First-principles data

At the PBEsol level, Ce(W) in tetragonal WO3 in P4/ncc (x_Ce = 25%) shows a unit-cell parameter a of 5.414 Å, a unit-cell parameter c of 8.127 Å, an avg. dopant–NN distance (5 neighbors) of 2.193 Å and a volume change per atom of 9.868 %.
At the r2SCAN level, RbKCd2As2 in P4mm shows a unit-cell parameter a of 4.604 Å and a unit-cell parameter c of 8.125 Å.
At the r2SCAN level, Mg5In2Sn2 in C2/m shows a unit-cell parameter a of 15.83 Å, a lattice constant b of 4.502 Å, a unit-cell parameter c of 6.186 Å, a ρ_calc of 4.502 g/cm^3, a mean nearest-neighbor separation of 3.035 Å and a lattice parameter β (conventional cell) of 99.88 degrees.
At the r2SCAN level, P substituting for O (next to 1 Mg and 3 Nb) in Mg3Nb6O11 in P-3m1 (1 in 22) shows a unit-cell parameter a of 6.088 Å, a unit-cell parameter c of 7.590 Å, an avg. dopant–NN distance (4 neighbors) of 2.422 Å and a volume change per atom of 2.983 %.
According to r2SCAN, RhCu8 in I4/mmm has a unit-cell parameter a of 7.615 Å, a unit-cell parameter c of 3.649 Å, a ρ_calc of 9.595 g/cm^3, a mean nearest-neighbor separation of 2.513 Å and a shortest interatomic distance of 2.495 Å.
At the r2SCAN level, ordered W0.1Mo0.9 in P4/mmm shows a unit-cell parameter a of 3.149 Å, a unit-cell parameter c of 15.79 Å, a ρ_calc of 11.11 g/cm^3, a mean nearest-neighbor separation of 2.729 Å and a shortest interatomic distance of 2.728 Å.
At the r2SCAN level, SnGe3 in Cmcm shows a unit-cell parameter a of 8.356 Å, a lattice constant b of 11.84 Å, a unit-cell parameter c of 4.170 Å, a ρ_calc of 5.421 g/cm^3, a mean nearest-neighbor separation of 2.499 Å and a closest contact distance among atoms other than hydrogen of 2.459 Å.
According to r2SCAN, Rh substituting for Ir in Sr3CoIrO6 in R-3c (1 in 4) has a unit-cell parameter a of 9.606 Å, a unit-cell parameter c of 11.01 Å, an avg. dopant–NN distance (6 neighbors) of 2.039 Å and a volume change per atom of -0.268 %.